Computed values

An F atom (in F3S; bonded to S, and to Hf of the surface; F-S 1.82 Å, F-surface Hf 2.25 Å) of reacted SF4 (split into F3S (on Hf and O) and F (on Hf)) on clean monoclinic HfO2(-111) surface (adsorbate coverage of 0.76 per nm²) was studied in r²SCAN ΔSCF on r²SCAN+rVV10 geometries (remark: its lab check passed, but had no case like this; other products may be lower), where its F 1s binding energy (referenced to the vacuum level of the adsorbate-free surface, calibrated to one measured line) equals 691.14 eV.